Cu 3-atom cluster on dimerized Si(100)-(2×1) carrying a single F on every dimer atom, putative global minimum, including any reaction with the surface
functional: r2SCAN+rVV10
remark: this method missed its lab check; an atom lies within the surface; it reacts with the surface, and a lower structure may well be missing
E_form per atom (vs. bulk metal): 1.24 eV
binding energy per atom relative to free atoms (positive = bound): 2.89 eV